Simulation summary

Crystal; Symmetry; Functional; Remark; E_mix (ref. SnBi2PbO6 and SnLa2PbO6, both R3) [meV atom⁻¹]
Sn2LaBi3Pb2O12; R3; WC; doubtful: it includes the strain energy of another functional's geometry; -0.863